Computed values

[PET-OMAD-S (machine-learned potential)] ZrTiNi2Ge4 (P4mm), As_Ge center (site 1 of 3), 1 in 16: substitution energy E_sub = -0.3 eV
[GGA-PBEsol] YPdAl (Pnma): electronic DOS in a window of about ±0.4 eV centered on the Fermi energy = 0.537 states/eV per atom
[GGA-PBEsol] BeZnSiGeAs4 (I-4): orientationally averaged effective hole mass (harmonic average) = 0.157 m0, G_Hill = 47.79 GPa, Hill-averaged Young's modulus = 118.3 GPa, elastic constant C11 = 119.9 GPa, elastic constant C12 = 52.73 GPa, elastic constant C13 = 52.39 GPa
[GGA-PBEsol] Cu10Sn3 (P6_3/m), Ag_Cu center (site 2 of 4), 1 in 20: electronic DOS in a window of about ±0.4 eV centered on the Fermi energy = 0.230 states/eV per atom
[MS0] Cs2NbClI5 (I4mm), K_Cs center, 12.5% K: electronic DOS in a window of about ±0.4 eV centered on the Fermi energy = 0.653 states/eV per atom
[GGA-PBEsol] UAu2Al (Pnma) (remark: not the ground state): cell length a = 8.516 angstrom, b lattice parameter = 6.752 angstrom, c-axis lattice parameter = 5.437 angstrom
[GGA-PBEsol] ZrCoNiZn (F-43m), neutral Co_Ni center, 32-atom cell (remark: doubtful): mean outward NN displacement Δr around the defect = -0.010 angstrom, displacement d_max of the most displaced host atom = 0.019 angstrom
[r²SCAN] aluminium (Al) (I4/mmm): electronic DOS in a window of about ±0.2 eV centered on the Fermi energy = 0.370 states/eV per atom, avg. Fermi velocity vF = 15.20 10⁵ m/s